compound & case & method & remark & Al 2p3/2 binding energy (referenced to the vacuum level of the adsorbate-free surface, calibrated to one measured line) [eV] \\
\hline
amorphous Al2O3 with a surface OH density of 7.2 nm⁻² & surface Al atom (bonded to 3 O, and to 2 F of the adsorbate; 0.9 Å below the adsorbate-free surface's top heavy atom) beside reacted XeF2 (split into Xe (with no bond to the surface) and 2 × F (on Al)), adsorbed at a surface density of 0.90 × 10¹⁴ per cm² & PBEsol ΔSCF on r2SCAN+rVV10 geometries & its lab check passed, but had no case like this; one small patch, and a learned potential made the glass; the surface is metastable, as it has a lower form; its calibration, in a metal, may not carry over; other products may be lower & 79.96 \\